Calculated properties

Formula	Symmetry	System	Theory	Remark	Result
amorphous InGaZnO_x (In/Ga/Zn molar ratio 4/1/1)	-	O atom (bonded to 2 In, 1 Ga and 1 Zn at 1.85 to 2.43 Å), defect-free, quenched sample 3	r²SCAN	such values missed their lab check; a learned potential made the glass	¹⁷O quadrupolar coupling constant C_Q 3.46 MHz; electric-field-gradient (EFG) asymmetry η 0.55
amorphous InGaZnO_x (In/Ga/Zn molar ratio 2/1/1)	-	O atom (of a hydroxyl; neighbours Zn at 2.02 Å (which has 4 O), Zn at 2.09 Å (5 O), In at 2.17 Å (6 O); H at 0.996 Å; 1.0 Å from the defect) at interstitial H (charge +1; as a hydroxyl; nearest metals Zn at 2.4 Å, In at 2.6 Å, Zn at 2.6 Å, Ga at 2.7 Å and In at 2.8 Å), 1 eV broadening, energy scale calibrated to ZnO's measured peak	r2SCAN with half a core hole	not checked against measurements; a learned potential made the glass; includes a lasting rearrangement of the glass	absolute height of the 1st of 3 peaks in the oxygen K-edge absorption spectrum 0.87 Mb; O K-edge XANES peak height (absolute cross section, 2nd of 3 peaks) 1.47 Mb; O K-edge NEXAFS cross section at the 3rd of 3 maxima 1.03 Mb
Mo (110), bare	-	reaction [C5H7O2]* + Hf(NMe2)4 → NMe2* + [C5H7O2]Hf(NMe2)3* (Hf(NMe2)4 = tetrakis(dimethylamido)hafnium) at a full inhibitor layer of acetylacetone (enol) (bound by Hacac → C5H7O2* + ½ H2; 3.3 per nm²), less one molecule per cell,, 1.54 nm² cell	r2SCAN+rVV10	the reference layer relaxed to a lower form	d(Hf–O) of the reacting pair at the TS 3.07 Å; d(Hf–N) of the reacting pair at the TS 2.28 Å; d(N–Mo) of the reacting pair at the TS 2.93 Å
alpha-Ga2O3	R-3c, #167	interstitial magnesium atom	DD-RSH-CAM	a further charge may be stable; a lower state may be missing; this method missed its lab check	most positive stable charge 2 e; lowest stable charge state q 0.00 e
single Mo adatom on a single pseudomorphic layer of Zn on Cu(100)	-	-	transition-state theory on PBEsol with r2SCAN+rVV10's prefactor	not checked against measurements; the adatom is metastable, as it's lower once it enters or rearranges the surface; the adatom is partly embedded, or the surface buckles under it; probably depends on the cell's size; the added element's arrangement is assumed; the prefactor is assumed, and may be tenfold off	per-path rate constant for adatom exchange with a surface atom at 25 °C 2200 s⁻¹; per-path rate constant for adatom exchange with a surface atom at 100 °C 140000 s⁻¹; per-path rate constant for adatom exchange with a surface atom at 250 °C 1.6e+07 s⁻¹; per-path rate constant for adatom exchange with a surface atom at 400 °C 2.3e+08 s⁻¹
the aqueous equilibrium [In(H2O)6]³⁺ + N2H4 ⇌ [In(N2H5)(OH)(H2O)4]³⁺ + H2O	-	ligand, in any protonation state: hydrazine	PBE0-D3(BJ)/SMD//B3LYP-D4 with 12 explicit outer waters	the same calculation in ωB97M-V/SMD missed its lab check; the method's mean absolute error on like measurements is 2.2 log units	log10 of the stability constant at 25 °C 1.8
CH2NH* dissociation to CH2N* + H* over the Ru/Si-terminated CsCl-type RuSi(110) slab	-	-	harmonic transition-state theory on optB88-vdW//rev-vdW-DF2	the same calculation in rev-vdW-DF2 missed its lab check on barriers	log10 of the forward rate constant in s⁻¹ at 200 °C 5.3; log10 of the forward rate constant in s⁻¹ at 300 °C 6.7; log10 of the forward rate constant in s⁻¹ at 400 °C 7.7; base-10 logarithm of the per-site reverse rate constant in s⁻¹ at 300 °C and unit coverages 2.3; log10 of the reactive sticking probability at 300 °C -1.5
Si2ON2	Cmc21	Pt on Si's site	r2SCAN with HSE06 band edges	-	E_ZPL (electron capture, initial charge 0) 4.03 eV; relaxation energy E_rel (electron capture, initial charge 0) 0.74 eV; mean phonon energy ħω for electron capture at q = 0 97 meV; lower bound to the Huang-Rhys S factor for electron capture at a centre in charge state 0 7.6; classical barrier for nonradiative electron capture in the 0 charge state 3.65 eV; emission FWHM at 300 K for electron capture in charge state 0 0.65 eV
surface of dried amorphous SiO2, with exposed Si atoms under strain and 1.4 free OH per square nanometre	-	C atom (in C4H8O; bonded to 3 H and C) of reacted butanal (inserted into a surface Si-O bond), coverage 0.69 per nm²	HSE06 ΔSCF on r2SCAN+rVV10 geometries	not checked against measurements; one small patch, and a learned potential made the glass; the surface is metastable, as it has a lower form; other products may be lower	core-level C 1s binding-energy shift (relative to C bonded to 3 H and C in gaseous butanal) -0.52 eV
amorphous Ga-Zn oxide (Ga:Zn = 2:1)	-	Ga atom (with a share of the trapped electrons; neighbours O at 1.94, 1.94 and 2.23 Å; H at 1.76 Å; nearest metal Ga at 2.50 Å; 1.74 Å from the defect) at an O vacancy holding one H (charge -1; as H on metal; the missing O was bonded to 2 Ga and 2 Zn; nearest metals Ga at 1.1 Å, Ga at 1.7 Å, Zn at 2.5 Å, Ga at 3.2 Å and Zn at 3.4 Å)	r²SCAN	not checked against measurements; a learned potential made the glass; metals trap two of the electrons, and in HSE06 such forms are almost never as stable as charge +1; includes a lasting rearrangement of the glass; without the cell's charged background, about 0.2 eV higher per unit of positive charge; with the core hole its sign may differ	initial-state contribution to the Ga 1s binding energy shift from the average over Ga atoms in the defect-free film 0.17 eV; initial-state chemical shift of the Ga 1s XPS binding energy from the same atom's defect-free value 0.35 eV
gaseous SOCl2	-	name: thionyl chloride	CCSD(T)//ωB97X-D3(BJ)	not checked against measurements	VIE 11.18 eV; adiabatic IE 10.77 eV; vertical electron affinity (VEA) 0.44 eV; anion vertical electron detachment energy (VEDE) 4.36 eV
reactant complex (RC) for the ligand-exchange reaction AlF3 + Al(CH3)2Cl → AlClF2 + Al(CH3)2F in the gas phase	-	singlet	ωB97X-D3(BJ)	-	interatomic distance R(Al-F) for the bond cleaved during the reaction 1.79 Å; bond order (Mayer) of the Al–F bond broken on going from reactants to products 0.63; interatomic distance R(Al-Cl) for the bond cleaved during the reaction 2.10 Å; bond order (Mayer) of the Al–Cl bond broken on going from reactants to products 1.20; r(Al–Cl) for the bond made in the reaction 3.97 Å; Mayer bond order of the Al–Cl bond formed in the reaction 0.00
wurtzite AlN	P63mc	interstitial Zn, neutral	PBEsol	-	zinc–aluminum separation for the 2nd to 3rd closest neighbouring aluminum atoms 2.35 Å; Zn–Al stretching force constant for the 2nd to 3rd nearest Al atoms 7.5 eV/Å²; d(Zn–Al) for the 4th–5th nearest Al atoms 2.50 Å; bond-stretching force constant k between Zn and its 4th through 5th closest Al atoms 3.9 eV/Å²
CH3OH on Cl-precovered Rh(111) (7.0 Cl/nm²)	-	1.01 nm² cell	r2SCAN+rVV10//rev-vdW-DF2	the same calculation in rev-vdW-DF2 missed its lab check on clean surfaces; the slab's lower magnetic state isn't used	E_ads (negative if bound) -0.62 eV; coverage-induced change in adsorption energy from the clean surface (positive if weaker) 0.20 eV
ordered Ge0.25Si0.75	P-4m2, #115	substitutional platinum impurity at the germanium site, an ordered alloy	G0W0@r2SCAN + r2SCAN relaxation energies	spin-orbit coupling matters here, and is left out; less sure for a partly filled d or f shell; not converged with the cell's size; not checked against measurements	(0/+) charge transition level above the VBM 0.27 eV
the gas-phase dissociation InMeBr → InBr + CH3	-	-	CCSD(T)//ωB97X-D3(BJ)	not checked against measurements	BDE(0 K) 0.55 eV